WC run on Ta3ZrC4 (Cmmm, No. 65) finished: theoretical band gap = 0.00 eV
DFT (PBEsol) run on BaSnGe3O9 (P-6c2), +1.2% biaxial strain in the (10-10) plane finished: theoretical band gap = 2.83 eV